Calculated properties

Calculations on a Zn atom (neighbours O at 1.89, 1.94, 2.02 and 2.06 Å; nearest metal In at 3.06 Å) in low-density amorphous structure of InGaZnO4 at 5.53 grams per cubic centimetre (defect-free, quenched sample 4) with r²SCAN (remark: not checked against measurements; a learned potential made the glass) yield an initial-state Zn 1s binding energy relative to the average for zinc in the defect-free film of 0.03 eV.